Calculated properties

Y2In2AlN5 in R-3m, +3% shear strain between [0001] and [11-20] / r2SCAN / average nearest-neighbor distance: 2.271 Å / d_min(Al–first shell): 2.173 Å / distance from aluminum to the furthest atom in its first coordination sphere: 2.249 Å
YHfZr₂N in P4/mmm, No. 123, on the lattice of ScHfZr2N / r2SCAN / average nearest-neighbor distance: 2.447 Å / average of the 12 shortest interatomic distances from the Y site: 3.218 Å
Ga₇As₂Sb₅ in R3m, No. 160, on the lattice of In7As2Sb5 / r2SCAN / average nearest-neighbor distance: 2.737 Å / average of the 4 shortest interatomic distances from the Ga site: 2.786 Å
SrC₂ in C2/m, No. 12, on the lattice of CaC2 / HSE06 / average nearest-neighbor distance: 1.696 Å / average of the 9 shortest interatomic distances from the Sr site: 2.726 Å
Ga₂Al₃Bi₅ in I-4m2, No. 119, on the lattice of Ga2Al3Sb5 / r2SCAN / average nearest-neighbor distance: 2.667 Å / average of the 4 shortest interatomic distances from the Bi site: 2.667 Å
Bi₃GaP₄ in Pm, No. 6, on the lattice of In3GaP4 / r2SCAN / average nearest-neighbor distance: 2.444 Å / average of the 4 shortest interatomic distances from the Bi site: 2.896 Å
Er₂Ni₂Sn in Immm, No. 71, on the lattice of Y2Ni2Sn / PBEsol / average nearest-neighbor distance: 2.643 Å / average of the 15 shortest interatomic distances from the Er site: 3.211 Å
CoNi₃Ag₂ in P2/m, No. 10, on the lattice of CoNi3Cu2 / r2SCAN / average nearest-neighbor distance: 2.384 Å / average of the 12 shortest interatomic distances from the Ag site: 2.514 Å
Cs4Au4Se2TeS in Imm2, on the lattice of Rb4Au4Se2TeS / HSE06 / average nearest-neighbor distance: 2.776 Å / first-shell ⟨d⟩ at the Cs site: 3.843 Å
KLaTi₂O₆ in C2/m, No. 12, +2% uniaxial strain along [010], other dimensions held / r2SCAN / average nearest-neighbor distance: 1.990 Å / d_min(Ti–first shell): 1.740 Å / distance from titanium to the furthest atom in its first coordination sphere: 1.981 Å
NaCaAs in F-43m, No. 216, on the lattice of NaCaP / r2SCAN / average nearest-neighbor distance: 2.928 Å / average of the 8 shortest interatomic distances from the As site: 2.928 Å
NbTi₂MoB₄ in Amm2, No. 38, on the lattice of NbW2MoB4 / r2SCAN / average nearest-neighbor distance: 2.090 Å / average of the 7 shortest interatomic distances from the Ti site: 2.378 Å
La₂GeMoO₈ in I-4, No. 82, +2.4% biaxial strain in the (001) plane, other dimensions held / r2SCAN / average nearest-neighbor distance: 1.913 Å / d_min(Ge–first shell): 1.797 Å / distance from germanium to the furthest atom in its first coordination sphere: 1.797 Å
h-BN, +3% shear strain between [11-20] and [1-100] / r2SCAN+rVV10 / average nearest-neighbor distance: 1.433 Å / d_min(N–first shell): 1.433 Å / distance from nitrogen to the furthest atom in its first coordination sphere: 1.455 Å
V2PdSi2 in Immm, on the lattice of Ti2PdSi2 / r2SCAN / average nearest-neighbor distance: 2.461 Å / average of the 15 shortest interatomic distances from the V site: 2.957 Å
SiB in R3m, No. 160, on the lattice of AlB / r2SCAN / average nearest-neighbor distance: 1.968 Å / first-shell ⟨d⟩ at the Si site: 2.330 Å
TlAgSe in P4/nmm, on the lattice of KAgSe / HSE06 / average nearest-neighbor distance: 2.976 Å / average of the 9 shortest interatomic distances from the Tl site: 3.407 Å
Sc₂O₂S in P-3m1, No. 164, -4.5% uniaxial strain along [0001], other dimensions held / r2SCAN / average nearest-neighbor distance: 2.198 Å / d_min(Sc–first shell): 2.083 Å / distance from scandium to the furthest atom in its first coordination sphere: 2.105 Å
AgAlTe2 in Pmn21, +1.6% biaxial strain in the (100) plane, other dimensions held / r2SCAN / average nearest-neighbor distance: 2.636 Å / d_min(Al–first shell): 2.533 Å / distance from aluminum to the furthest atom in its first coordination sphere: 2.760 Å
CuPbAsO4 in P-1, +1.5% biaxial strain in the (001) plane, other dimensions held / r2SCAN / average nearest-neighbor distance: 1.811 Å / d_min(As–first shell): 1.687 Å / distance from arsenic to the furthest atom in its first coordination sphere: 1.711 Å
Mg₂Zn₂S₃Se in P3m1, No. 156, +2% uniaxial strain along [11-20], other dimensions held / r2SCAN / average nearest-neighbor distance: 2.391 Å / d_min(Zn–first shell): 2.345 Å / distance from zinc to the furthest atom in its first coordination sphere: 2.468 Å
Al5N2P3 in R3m, on the lattice of Al5N2As3 / r2SCAN / average nearest-neighbor distance: 2.132 Å / average of the 4 shortest interatomic distances from the P site: 2.342 Å
CdSiN2 in I-42d, +2.4% biaxial strain in the (001) plane, other dimensions held / r2SCAN / average nearest-neighbor distance: 1.910 Å / d_min(Cd–first shell): 2.333 Å / distance from cadmium to the furthest atom in its first coordination sphere: 2.333 Å
Co₂HfSi₂ in I4/mmm, No. 139, +2.4% shear strain between [100] and [001] / r2SCAN / average nearest-neighbor distance: 2.334 Å / d_min(Hf–first shell): 2.838 Å / distance from hafnium to the furthest atom in its first coordination sphere: 3.060 Å